Calculated properties

Within rev-vdW-DF2, Al(CH3CH(CH2)CH3)Cp adsorbed on Al/Ru-terminated RuAl(110) (remark: an adsorbate's ring lies on the surface, and has nearly left its metal; some starts fell apart, so it may be short-lived) is found to have a shortest bond from adsorbate Al to surface Ru of 2.52 Å, a shortest bond from adsorbate Al to surface Al of 2.61 Å, a shortest bond from adsorbate C to surface Al of 2.25 Å, a shortest bond from adsorbate C to surface Ru of 2.23 Å, a longest Al-C bond length within the adsorbate of 2.23 Å and a longest C-C bond length within the adsorbate of 1.54 Å.